[r2SCAN] Y₂Ir₇ in No. 166: Fermi-level density of states = 0.80 per eV per atom
[HSE06] Co₂S₃ in No. 11: theoretical energy gap = 0.6 eV
[r2SCAN] Mg₅TaIr₆ in No. 71: volume-normalized absorption cross section of a small nanosphere in water (400–700 nm) = 16 μm²/μm³, volume-normalized absorption cross section of a small nanosphere in water (700–1350 nm) = 6.6 μm²/μm³
[r²SCAN+rVV10] Ba₂ZnPN in No. 11: me* = 0.74 m₀